r2SCAN+rVV10 gives lanthanum platinum germanide (La₂PtGe) in P2₁/m a theoretical density of 8.60 g cm⁻³, a signed distance to the hull of all other phases (positive above) of 39 meV atom⁻¹, a cohesive energy (E_coh) of 5.74 eV per atom and a density of states at the Fermi level of 0.32 per eV per atom.
r2SCAN+rVV10 gives CsAgTeS₃ in P2₁3 a total magnetic moment per atom of 0.0 μB/atom.
r2SCAN+U+rVV10 gives NiV2O6 in C2/c a theoretical density of 3.67 g cm⁻³ and a signed distance to the hull of all other phases (positive above) of 23 meV atom⁻¹.
r2SCAN gives CsTeF5 in Pnma a total magnetic moment per atom of 0.0 μB/atom.
r2SCAN+rVV10 predicts that a (010) slab of lithium tetrabromopalladate(II) in Cmce has a γ_surf of 0.2 J m-2.
r2SCAN+rVV10 gives a (010) slab of calcium lead oxide (CaPb₂₃O₂₄) in Amm2 a γ_surf of 0.7 J m-2.
r2SCAN predicts that the Y-Co-Al compound Y₂Co₂Al in Immm has an average energy of a set of vacancies of 1.68 eV.
r2SCAN+rVV10 predicts that Cu₃TaTe₃S in R3m has a theoretical density of 6.70 g cm⁻³, a signed distance to the hull of all other phases (positive above) of 18 meV atom⁻¹ and a cohesive energy (E_coh) of 4.31 eV per atom.
r2SCAN gives a (110) slab of Sm-Ti-Co compound SmTiCo₁₁ in Imm2 a γ_surf of 2.2 J m-2.
r2SCAN+rVV10 predicts that the Ca-Pt-Cu compound CaPtCu in Imma has a volume of 17 A^3/atom.
r2SCAN predicts that a (001)-oriented Bi₃₁NiO₃₂Se₁₆ surface in P4mm has a γ_surf of 0.5 J m-2.
HSEsol gives HoAg₁₆In₁₅Se₁₆S₁₆ in C2 an E_f of -0.6 eV per atom.
r2SCAN gives the (120) surface of MgHg4Te5 in I-4 (remark: on (120), next to Hg and Te) a r2SCAN E_act for surface dissociation of H₂ (gas-phase initial state) of 1.366 eV, an energy barrier for H₂ dissociation from the molecularly adsorbed state (r²SCAN) of 1.44 eV, an E_TS(H₂ dissociation, r²SCAN) of 1.37 eV and an E_ads(dissociated H₂, adjacent fragments, r2SCAN) of 0.89 eV.
r2SCAN+rVV10 gives YPtCu in Cmcm a volume of 18 A^3/atom.
r2SCAN predicts that Hf5MnZn4 in P4/mmm has a volume of 17 A^3/atom.
r2SCAN+D4 predicts that Zr₂PCl₂ in P-3m1 has a theoretical density of 4.34 g cm⁻³, a signed distance to the hull of all other phases (positive above) of 12 meV atom⁻¹ and a density of states at the Fermi level of 0.26 per eV per atom.